Simulation summary

DFT-PBEsol run on Z phase (TaCrN), (100) face, film 6.0 angstroms in thickness finished: WF = 4.3 eV
hybrid DFT (HSE06) run on (100) HfNb5C4 surface (space group C2/m, monoclinic), film 6.6 angstroms in thickness finished: WF = 4.1 eV
mBEEF run on (100) NbPd2 surface (space group I4/mmm, tetragonal), film 5.0 angstroms in thickness finished: WF = 4.3 eV
vdW-DF-C09 run on (10-11) Pt3Ag2 surface (space group R-3m, rhombohedral), film 9.6 angstroms in thickness (remark: doubtful) finished: WF = 5.1 eV